Calculated properties

Sr3IrO6 (R-3) / r2SCAN / mean vibrational wavenumber of the Sr sublattice: 147 cm^-1 / mean vibrational wavenumber of the Ir sublattice: 196 cm^-1 / mean vibrational wavenumber of the O sublattice: 402 cm^-1
L12 Ni3Ge / r2SCAN (remark: without LO-TO splitting) / top zone-centre optical mode: 297 cm^-1
monoclinic V(SeO3)2 (P21/c, #14), at 300 K / r²SCAN+U / phonon frequency below which 50% of the heat is carried: 48 cm^-1 / phonon frequency below which 90% of the heat is carried: 198 cm^-1
monoclinic LaSiP3 (P21/c, #14), at 600 K / r2SCAN / third-order force as a percentage of the second-order force for classical thermal displacements: 24 / Γ_4ph as a percentage of Γ_total for heat-carrying phonons: 9 / tunnelling contribution as a percentage of thermal conductivity: 8
orthorhombic Li2GeO3 (Cmc21, #36), holes in the valence band / HSE06+SOC / (PF/τ)_max (300 K): 27 ×10¹⁰ W/(m K² s) / (PF/τ)_max (600 K): 35 ×10¹⁰ W/(m K² s) / (PF/τ)_max (900 K): 33 ×10¹⁰ W/(m K² s)
trigonal Cu2ScGaO4 (P-3m1, #164), electrons in the conduction band / HSE06+SOC / (PF/τ)_max (300 K): 2.9 ×10¹⁰ W/(m K² s) / (PF/τ)_max (600 K): 7.8 ×10¹⁰ W/(m K² s) / (PF/τ)_max (900 K): 13 ×10¹⁰ W/(m K² s)
triclinic BaAg2SnSe3S (P1, #1) / r²SCAN+rVV10 and r²SCAN / electron Fröhlich coupling constant: 0.990 / electron polaron binding energy E_p: 18 meV / polaron effective mass m*_p (electron): 0.32 mₑ / Fröhlich α (holes): 1.18 / polaronic binding energy of a hole: 21 meV / polaron effective mass m_p* (holes): 0.48 mₑ
SrPdIn4 (Cmcm) / r2SCAN / average second-order on-site IFC of Sr atoms: 63 N/m / average second-order on-site IFC of Pd atoms: 100 N/m / average second-order on-site IFC of In atoms: 69 N/m
rhombohedral Li3In2(PO4)3 / r2SCAN / clamped-ion dielectric permittivity ε(∞): 2.64 / ε_ionic: 4.15 / refr. index: 1.63 / refractive index anisotropy (Δn): 0.010 / below-gap reflectance: 0.057 / electronic part of the polarisability (α_el): 20.7 Å³ per formula unit
monoclinic Mg3VO4 (P2/c, #13) / r²SCAN+U and HSE06 / clamped-ion dielectric permittivity ε(∞): 3.47 / ε_ionic: 5.92 / refr. index: 1.86 / refractive index anisotropy (Δn): 0.064 / below-gap reflectance: 0.091 / electronic part of the polarisability (α_el): 8.18 Å³ per formula unit
cubic CrSi (P213, #198) / r2SCAN / phonon cutoff frequency: 459 cm^-1 / average phonon frequency ⟨ω⟩: 278 cm^-1 / equivalent Debye temperature for the first phonon frequency moment: 532 K / largest gap in the phonon spectrum: 51 cm^-1 / zero-point energy (ZPE): 51.6 meV atom⁻¹ / mass-specific isochoric heat capacity at 298 K: 0.532 kJ/(kg K)
Ba4Co3NbO12 (P1) / r²SCAN+U / rms atomic displacement of barium per Cartesian direction at 298 K: 0.078 Å / rms atomic displacement of cobalt per Cartesian direction at 298 K: 0.056 Å / rms atomic displacement of niobium per Cartesian direction at 298 K: 0.056 Å / rms atomic displacement of oxygen per Cartesian direction at 298 K: 0.079 Å